Crystal, Space group, Theory, Bulk modulus B0 [GPa]
Ba₃BiN₄, Immm, r²SCAN, 33